DFT results

With r²SCAN+SOC, we obtain for substitutional tungsten on the vanadium site (site 1 of 3) in trigonal MoV<sub>5</sub> (P-3m1) (substitution level 1/30) (remark: doubtful: it includes the strain energy of another functional's geometry) a ΔE<sub>sub</sub> of -0.10 eV.
Calculations on W substituting for V in VNi2Ga (Fm-3m) (1 in 8) with DFT-HSE06 (remark: doubtful: it includes the strain energy of another functional's geometry) yield a ΔE<sub>sub</sub> of 1.12 eV.
With DFT-PBEsol, we obtain for substitutional silver on the platinum site in rhombohedral CuPdPt<sub>2</sub>Sc<sub>4</sub> (R-3m) (substitution level 1/8) a ΔE<sub>sub</sub> of 1.97 eV.
With DFT-PBEsol, we obtain for substitutional phosphorus on the carbon site (5-fold site) in monoclinic dimagnesium tricarbide (C2/m) (substitution level 1/24) (remark: doubtful: the cell isn't fully relaxed) a ΔE<sub>sub</sub> of 0.93 eV.
With r²SCAN+SOC, we obtain for substitutional copper on the zinc site in tetragonal Sr<sub>4</sub>Zn (I4/mmm) (substitution level 1/5) a ΔE<sub>sub</sub> of 0.61 eV.
With rev-vdW-DF2, we obtain for Se substituting for As (site 2 of 4) in BaIn2As2 (P2/m) (1 in 16) (remark: doubtful: it includes the strain energy of another functional's geometry) a ΔE<sub>sub</sub> of -0.46 eV.
Calculations on As substituting for P (site 1 of 6) in InAlP2 (Cm) (1 in 18) with DFT (LDA) (remark: doubtful: it includes the strain energy of another functional's geometry) yield a ΔE<sub>sub</sub> of 0.17 eV.
With DFT (LDA), we obtain for substitutional lead on the aluminum site (site 2 of 3) in trigonal Al<sub>3</sub>As<sub>4</sub>Ga (P3m1) (substitution level 1/12) (remark: doubtful: it includes the strain energy of another functional's geometry) a ΔE<sub>sub</sub> of 2.01 eV.
Calculations on Sc substituting for Al in ZnAl2O4 spinel (Fd-3m) (1 in 16) with DFT (LDA) (remark: doubtful: it includes the strain energy of another functional's geometry) yield a ΔE<sub>sub</sub> of -0.55 eV.
Calculations on substitutional bismuth on the tellurium site in monoclinic strontium tellurite (P2<sub>1</sub>/c) (substitution level 1/8) with r²SCAN+rVV10 (remark: doubtful: it includes the strain energy of another functional's geometry) yield a ΔE<sub>sub</sub> of 1.90 eV.
Calculations on substitutional magnesium on the palladium site (site 1 of 2) in D022 Pd<sub>3</sub>Ta (I4/mmm) (substitution level 1/27) with SevenNet-l3i5 (machine-learned potential) yield a ΔE<sub>sub</sub> of 0.66 eV.
With DFT-PBEsol, we obtain for Cl substituting for O in PtCoO2 (R-3m) (1 in 14) a ΔE<sub>sub</sub> of 3.52 eV.
Calculations on Pb substituting for Ge in Ti5Ge3 (P63/mcm) (1 in 12) with r²SCAN+rVV10 yield a ΔE<sub>sub</sub> of 2.10 eV.
With DFT-HSE06, we obtain for Au substituting for Zn in Zr5ZnSn3 (P63/mcm) (1 in 4) a ΔE<sub>sub</sub> of -0.04 eV.
With PET-OMat-S (machine-learned potential), we obtain for substitutional phosphorus on the nitrogen site in tetragonal Ca<sub>2</sub>CoN<sub>2</sub>Ni (P4<sub>2</sub>/mnm) (substitution level 1/8) a ΔE<sub>sub</sub> of 1.75 eV.
With DFT-PBEsol, we obtain for substitutional arsenic on the tellurium site (4-fold site) in monoclinic AuInTe<sub>2</sub> (P2<sub>1</sub>) (substitution level 1/16) a ΔE<sub>sub</sub> of 0.62 eV.